Simulation summary

1. isolated Re atom adsorbed on bare α-SiO2(0001) terminated by Si–O–Si siloxane bridges: r²SCAN+rVV10 (remark: the adatom is metastable, as it's lower once it enters or rearranges the surface) adatom–O bond length (shortest) at the most stable site 3.51 Å, had at the global-minimum site (zero at the clean surface's outermost atom) 2.93 Å, q_Bader at the most stable adsorption site 0.05 e, abs(ms) of the adatom from Hirshfeld partitioning, lowest-energy adsorption site 4.98 Bohr magnetons